Simulation summary

1. cubic diamond (C), substitutional W (W_C), charge +1, spin 1/2, about D2d symmetry, nucleus: W with 12 C at 1.86 to 2.60 Å, part of the defect and with the most spin: PBEsol on HSE06 geometries (remark: transition-metal guests' couplings missed their lab check; the orbital term is left out, and may be large; the isotropic part lacks core polarization) b(¹⁸³W) (hyperfine tensor with A∥ = a + 2b) -29.0 MHz
2. cubic Ir in Fm-3m, brittle cleavage parallel to the (210) crystallographic plane, bulk interplanar distance at the cut d = 0.86 Å: r2SCAN rigid-body separation energy E_sep at a crack opening of 1.05 Å 3.584 J/m^2, rigid-body separation energy E_sep at a crack opening of 1.4 Å 4.647 J/m^2, rigid-body separation energy E_sep at a crack opening of 1.9 Å 5.775 J/m^2, rigid-body separation energy E_sep at a crack opening of 2.6 Å 6.614 J/m^2, rigid-body separation energy E_sep at a crack opening of 3.6 Å 7.028 J/m^2, unrelaxed W_sep at large separation 7.150 J/m^2
3. amorphous Ga-Zn oxide (Ga:Zn = 1:5), O atom (bonded to 1 Ga and 2 Zn; 2.80 Å from the defect) at an O vacancy holding two H (charge 0; as two H on metals; the missing O was bonded to 1 Ga and 3 Zn; nearest metals Ga at 1.8 Å, Zn at 2.0 Å, Zn at 2.7 Å, Zn at 2.8 Å and Zn at 3.1 Å): r2SCAN (remark: such values missed their lab check; a learned potential made the glass) ¹⁷O C_Q 4.47 MHz, η (EFG) 0.80
4. amorphous In-Ga-Zn oxide (In:Ga:Zn = 5:1:3), In atom (bonded to 4 O; to 5 O without the defect; 2.51 Å from the defect) at an O vacancy (charge +2; the missing O was bonded to 3 In and 1 Zn; nearest metals Zn at 2.2 Å, In at 2.4 Å, In at 2.5 Å, In at 2.6 Å and In at 3.0 Å): LAK on r2SCAN geometries (remark: such values missed their lab check, which had only other elements; a learned potential made the glass) nuclear quadrupole interaction constant C_Q(¹¹⁵In) -290 MHz